Calculated properties

## tetragonal ordered Ga0.2Al0.8P (I-4, tetragonal)
PBEsol results
volume per atom: 20 Å3/atom

## B1 KCl, (110) facet, slab thickness = 20.3 Å
PBE results
IP: 5.8 eV
observed: KCl (Fm-3m): ionisation energy = 8.72 eV (photoelectric threshold)

## ZnSnS2 (R3m), sheet, 1 layer
LDA results
remark: doubtful
electron affinity χ: 4.5 eV

## pyrite-type NiS2 (Pa-3, cubic), (001) facet, slab thickness = 11.0 Å
PBEsol results
work function φ: 4.9 eV

## ordered GaTe0.5S0.5, two-dimensional structure
vdW-DF results
remark: doubtful
IP: 5.3 eV

## IrCo2Ni, (100)-oriented film, ~10 Å thick ({100} of the parent tetragonal lattice), outermost Co replaced by Pt
r2SCAN results
magnetic moment per atom: 1.2 μB/atom

## monoclinic Ag2CuSn (P21/m, monoclinic)
PET-MAD-S 1.6 (machine-learned potential) results
shear modulus (VRH average): 21.48 GPa
Young's modulus E in the Hill approximation: 59.55 GPa

## Ge2STe (Cm)
HSE06@PBE results
computed maximum bandgap in the neighbourhood of the Fermi energy: 0.649 eV
computed HOMO-LUMO gap: 0.649 eV